We ran DFT (r2SCAN) on LaCoNiSi2 (I-4m2) and found that its average volume per atom is 16.3 Å^3/atom.
We ran DFT (r2SCAN) on AlCaSr (No. 62) and found that its largest atomic magnetic moment is 0.16 μB, its magnetization is 0.00 T, its abs((N_↑ − N_↓)/(N_↑ + N_↓)) at EF is 0.0 % and its E(lowest non-FM order) − E(FM) is -8 meV per magnetic atom.
We ran r²SCAN+rVV10 on SnMgF6 (No. 148) and found that its calculated derivative of the energy gap with respect to ln V is -0.63 eV, its pressure coefficient of the energy gap (dE_g/dp) is 24.7 meV per GPa and its calculated direct-gap volume deformation potential aV is -1.14 eV.
When Cu3Sb4O6F6 (No. 197) is calculated with DFT-PBE, the average volume per atom is 14.8 Å^3/atom.
When Yb3O4Cl (No. 123) is calculated with DFT (r2SCAN), the formation energy is -3.12 eV atom⁻¹.
When rutile-type RhO2 is calculated with a test of r²SCAN's magnetic order (no splitting calculated), the HSE06 mean altermagnetic band splitting is 0.000 eV.
When Mn3Cu2O8 (No. 12) (compare: mixture) is calculated with RPBE against the same mixture, the ΔE_RPBE vs. competing-phase mixture is -3 meV atom⁻¹.
We ran DFT (r2SCAN) on BeClF (No. 33) and found that its net spin moment is 0.00 μ_B/atom.
We ran DFT-PBEsol on PbTl2O2 (No. 164) and found that its net spin moment is 0.00 μ_B/atom.
We ran r²SCAN+rVV10 on PdIF (No. 7) and found that its calculated density is 6.54 g/cm^3, its E_compound − E_competing phases is 74 meV atom⁻¹ and its atomisation energy per atom is 3.04 eV atom⁻¹.
We ran DFT-PBEsol on Ho2Ba3O6 (No. 167) (compare: mixture) (remark: 4f levels left out) and found that its PBEsol equilibrium volume is 17.24 Å^3/atom and its E_form at the PBEsol level is -3.095 eV atom⁻¹.
We ran DFT (r2SCAN) on ordered Ba0.5Ca0.5F2 (No. 123) and found that its calculated minimum direct band gap is 7.05 eV.
When KNaN2O6 (No. 146) (no spin) is calculated with r²SCANh, the formation energy is -1.00 eV atom⁻¹.
We ran hybrid DFT (HSE06) on Al4CdSb4S (No. 160) and found that its calculated energy band gap is 1.35 eV.
We ran DFT (r2SCAN) on LaLi3O (No. 63) and found that its formation energy is -1.17 eV atom⁻¹.
We ran DFT (r2SCAN) on Pd3Ru3Ta2 (No. 47) and found that its net spin moment is 0.00 μ_B/atom.
When NaSiON (No. 29) is calculated with DFT (r2SCAN), the calculated density is 2.92 g/cm^3, the E_compound − E_competing phases is -34 meV atom⁻¹ and the atomisation energy per atom is 5.26 eV atom⁻¹.
We ran r²SCAN+rVV10 on YGeI (No. 164) and found that its formation energy is -1.12 eV atom⁻¹.
When Cs2SbBr6Cl (No. 225) is calculated with HSEsol, the net spin moment is 0.00 μ_B/atom.
When Ru2NaCsO6 (No. 12) is calculated with r²SCAN+rVV10, the net spin moment is 0.00 μ_B/atom.
We ran r²SCAN+U on FeSbOF6 (No. 46) and found that its formation energy is -2.33 eV atom⁻¹.
We ran DFT (r2SCAN) on Ga5FeSc (No. 123) and found that its largest atomic magnetic moment is 1.98 μB, its magnetization is 0.00 T, its abs((N_↑ − N_↓)/(N_↑ + N_↓)) at EF is 0.0 % and its E(lowest non-FM order) − E(FM) is -202 meV per magnetic atom.
When NaH2BS3O12 (No. 1) is calculated with DD-r²SCANH, the Eg^dir − Eg (DD-r2SCANH) is 0.15 eV.
We ran DFT (r2SCAN) on MnCrP (No. 189) and found that its net spin moment is 0.48 μ_B/atom.